Sc2Ir5GeB2 [P4/mbm, No. 127] was studied in r2SCAN, where its interband ε2 (0.5 eV) equals 27, its interband ε2 (0.75 eV) equals 22, its interband ε2 (1 eV) equals 21, its interband ε2 (1.25 eV) equals 15, its interband ε2 (1.5 eV) equals 18 and its interband ε2 (2 eV) equals 17.

La3PI3 [I4132, No. 214] was studied in r²SCAN+rVV10, where its interband ε2 (3 eV) equals 3.1 and its interband ε2 (5 eV) equals 5.3.

Sr2AgIn7 [P-4m2] was studied in r2SCAN, where its interband ε2 (0.5 eV) equals 43, its interband ε2 (0.75 eV) equals 30, its interband ε2 (1 eV) equals 29, its interband ε2 (1.25 eV) equals 26, its interband ε2 (1.5 eV) equals 31 and its interband ε2 (2 eV) equals 25.

Within r2SCAN, Ba2InO4 [I4/mmm, No. 139] is found to have an interband ε2 (0.5 eV) of 8.4, an interband ε2 (0.75 eV) of 8.1, an interband ε2 (1 eV) of 5.9, an interband ε2 (1.25 eV) of 6.4, an interband ε2 (1.5 eV) of 3.9 and an interband ε2 (2 eV) of 1.4.

Within r²SCAN+rVV10, C6H8FeN10O2S2 [C2/c] is found to have an interband ε2 (3 eV) of 0.64 and an interband ε2 (5 eV) of 0.59.

Ag2Au9Al4 [P-3m1, No. 164] was studied in r2SCAN, where its interband ε2 (0.5 eV) equals 108, its interband ε2 (0.75 eV) equals 71, its interband ε2 (1 eV) equals 43, its interband ε2 (1.25 eV) equals 26, its interband ε2 (1.5 eV) equals 18 and its interband ε2 (2 eV) equals 9.9.

Within r2SCAN, Hf4Rh3Zn [I4/mmm] is found to have an interband ε2 (0.5 eV) of 75, an interband ε2 (0.75 eV) of 51, an interband ε2 (1 eV) of 46, an interband ε2 (1.25 eV) of 31, an interband ε2 (1.5 eV) of 21 and an interband ε2 (2 eV) of 12.

Within r2SCAN, WCrIr6 [P4/mmm, No. 123] is found to have an interband ε2 (0.5 eV) of 89, an interband ε2 (0.75 eV) of 54, an interband ε2 (1 eV) of 41, an interband ε2 (1.25 eV) of 42, an interband ε2 (1.5 eV) of 34 and an interband ε2 (2 eV) of 39.

Within r2SCAN, Pd3Se [Cmcm] is found to have an interband ε2 (0.5 eV) of 56, an interband ε2 (0.75 eV) of 48, an interband ε2 (1 eV) of 34, an interband ε2 (1.25 eV) of 33, an interband ε2 (1.5 eV) of 27 and an interband ε2 (2 eV) of 13.

La2RhPd2 [Amm2] was studied in r2SCAN, where its interband ε2 (0.5 eV) equals 41, its interband ε2 (0.75 eV) equals 25, its interband ε2 (1 eV) equals 27, its interband ε2 (1.25 eV) equals 22, its interband ε2 (1.5 eV) equals 21 and its interband ε2 (2 eV) equals 17.

Within r2SCAN, Lu4CoB13 [P4/mnc, No. 128] is found to have an interband ε2 (3 eV) of 9.8 and an interband ε2 (5 eV) of 8.8.

MgBe13 [Fm-3c, No. 226] was studied in r2SCAN, where its interband ε2 (0.5 eV) equals 14, its interband ε2 (0.75 eV) equals 15, its interband ε2 (1 eV) equals 16, its interband ε2 (1.25 eV) equals 17, its interband ε2 (1.5 eV) equals 25 and its interband ε2 (2 eV) equals 33.

CaThGa3 [Cmcm, No. 63] was studied in r2SCAN, where its interband ε2 (3 eV) equals 11 and its interband ε2 (5 eV) equals 8.8.

Within r2SCAN, Sc8AsSe4S3 [R-3m, No. 166] is found to have an interband ε2 (0.5 eV) of 33, an interband ε2 (0.75 eV) of 10, an interband ε2 (1 eV) of 13, an interband ε2 (1.25 eV) of 19, an interband ε2 (1.5 eV) of 10 and an interband ε2 (2 eV) of 4.4.

Within r2SCAN, Sc2Pd9Te [P4/mmm, No. 123] is found to have an interband ε2 (3 eV) of 14 and an interband ε2 (5 eV) of 7.4.

Within r2SCAN, PdPtGa [Pnma, No. 62] is found to have an interband ε2 (0.5 eV) of 57, an interband ε2 (0.75 eV) of 46, an interband ε2 (1 eV) of 31, an interband ε2 (1.25 eV) of 27, an interband ε2 (1.5 eV) of 33 and an interband ε2 (2 eV) of 20.

AgGa [Pmmn, No. 59] was studied in r2SCAN, where its interband ε2 (0.5 eV) equals 55, its interband ε2 (0.75 eV) equals 60, its interband ε2 (1 eV) equals 64, its interband ε2 (1.25 eV) equals 58, its interband ε2 (1.5 eV) equals 47 and its interband ε2 (2 eV) equals 20.

Within r2SCAN, Y2AlSnC [P4/mmm, No. 123] is found to have an interband ε2 (3 eV) of 13 and an interband ε2 (5 eV) of 7.0.

HfTi2AlN [P4/mmm] was studied in r2SCAN, where its interband ε2 (0.5 eV) equals 54, its interband ε2 (0.75 eV) equals 35, its interband ε2 (1 eV) equals 29, its interband ε2 (1.25 eV) equals 24, its interband ε2 (1.5 eV) equals 18 and its interband ε2 (2 eV) equals 19.

Within r2SCAN, Y2Mg2Zn15 [R-3m, No. 166] is found to have an interband ε2 (3 eV) of 18 and an interband ε2 (5 eV) of 4.9.

ScIrPdAl [F-43m] was studied in r2SCAN, where its interband ε2 (0.5 eV) equals 30, its interband ε2 (0.75 eV) equals 39, its interband ε2 (1 eV) equals 41, its interband ε2 (1.25 eV) equals 17, its interband ε2 (1.5 eV) equals 9.6 and its interband ε2 (2 eV) equals 9.1.

Y2CuGe4 [Amm2, No. 38] was studied in r2SCAN, where its interband ε2 (3 eV) equals 15 and its interband ε2 (5 eV) equals 9.9.

CuInBi [F-43m] was studied in r2SCAN, where its interband ε2 (0.5 eV) equals 22, its interband ε2 (0.75 eV) equals 20, its interband ε2 (1 eV) equals 33, its interband ε2 (1.25 eV) equals 49, its interband ε2 (1.5 eV) equals 31 and its interband ε2 (2 eV) equals 18.

Within r2SCAN, SrMg3In4 [P4/mmm] is found to have an interband ε2 (3 eV) of 8.1 and an interband ε2 (5 eV) of 2.5.